Computed values

| crystal | space group | method | result |
|---|---|---|---|
| ReW₅VTa | R3m | a learned potential, harmonic, on a structure that the potential relaxed and DFT didn't | minimum optical mode frequency at Γ from a machine-learning force field (MLFF, imaginary modes negative) 121 cm⁻¹; ML-potential frequency of the top Gamma-point phonon excluding the LO shift 277 cm⁻¹; lowest phonon frequency at cell-doubling wavevectors from a machine-learning potential (negative if imaginary) 63 cm⁻¹; frequency of the most unstable phonon mode with a machine-learned interatomic potential (negative, or 0 if all modes are stable) 0 cm⁻¹; upper limit of the phonon spectrum predicted by an ML potential 280 cm⁻¹; first moment of the normalised phonon DOS from a machine-learned potential 175 cm⁻¹ |
| Ta₃Ti₂ | R3̄m | r2SCAN+rVV10 | bandwidth of hyperbolic dispersion 0.00 eV; CIELAB chroma 10; CIE 1976 lightness (L*) 71; a* (redness/greenness) 10; CIE 1976 colour parameter b* 0.0; smallest principal plasma frequency ħω_p 3.95 eV |
| Cu₄MgAs₂ | R3̄m | r2SCAN | formation energy -0.14 eV atom⁻¹ |
| SrGeO₃ (strontium metagermanate) | Pm3̄m | r2SCAN+rVV10 | formation energy -2.53 eV atom⁻¹ |